Simulation summary

* Ga<sub>2</sub>NAs (space group P-4m2): PET-OMat-S (machine-learned potential) formation enthalpy -0.16 eV/atom